Computed values

Rb$_2$Na$_2$PCl [#166] by PBE+SOC -> computed VBM–CBM gap 0.00 eV
SnPb$_4$SSe$_4$ [#107], +1% uniaxial strain along [100], other dimensions held by rev-vdW-DF2 -> mean distance to the closest neighbouring atom 3.020 Å, shortest Pb–X distance (X in the first shell) 2.965 Å, largest Pb–ligand distance in the first coordination shell 3.159 Å
pyrophanite (MnTiO3) [R-3], -4.5% biaxial strain in the (0001) plane, other dimensions held by PBEsol -> computed lowest direct bandgap 0.778 eV
BaFe$_2$B$_2$O$_7$ [#63] by PBE+U -> ΔH$_f$ -2.50 eV/atom
α2-Ti$_3$Al by PBEsol -> cell length a 5.683 Å, cell parameter along the c axis 4.601 Å, crystal density 4.402 g/cm³, mean distance to the closest neighbouring atom 2.793 Å, shortest Ti–X distance (X in the first shell) 2.788 Å, largest Ti–ligand distance in the first coordination shell 2.894 Å [experiment: a = 5.738, c = 4.61 Å (α2, polycrystal, Cr-containing alloy after electromagnetic levitation melting, residual oxygen, X-ray diffraction), density 4.2 g/cm³]
InGa$_2$P$_2$As [#156] by revPBE+D3(BJ) -> computed lowest direct bandgap 0.756 eV
MgGa$_2$Se$_4$ [#121] by PBEsol -> hole eff. mass (directional harmonic avg.) 0.683 m₀
In2GaSeS3 [P3m1], at 4.5 GPa by PBE+D3 -> DOS within ~0.2 eV of E$_F$ 0.443 states/eV per atom
Pb$_2$ZrTiO$_6$ [#99], +0.8% biaxial strain in the (001) plane by AM05 -> computed VBM–CBM gap 1.65 eV
Sm$_3$Fe$_2$GeSi$_2$ [#63] by PBE -> ΔH$_f$ -0.60 eV/atom
CuAu-ordered GaAlN$_2$, +4.5% shear strain between [110] and [001] by GW (G0W0@PBE) -> computed VBM–CBM gap 3.92 eV
WNb$_3$S$_7$Se [#156], +1% biaxial strain in the (0001) plane, other dimensions held by PBE+D3(BJ) (remark: doubtful) -> DOS within ~0.4 eV of E$_F$ 0.533 states/eV per atom
MoSSe [#186], +1.6% uniaxial strain along [1-100], other dimensions held by PBE+D3(BJ) (remark: doubtful) -> average electron effective mass 0.59 m₀
Pb3HfZr2O9 [Cmmm] by SevenNet-0 (machine-learned potential) (remark: without LO-TO splitting) -> highest optical phonon frequency at Γ 785 cm^-1
Ge$_2$Sb$_2$SeTe$_4$ [#8], -4.5% biaxial strain in the (010) plane by MACE-MPA-0 (machine-learned potential) -> volume 29.3 Å3/atom
gamma-WO$_3$, -2.4% uniaxial strain along [100] by PBE (remark: doubtful) -> hole eff. mass (directional harmonic avg.) 2.194 m₀, applied uniaxial stress (σ > 0 for tension) -1.186 GPa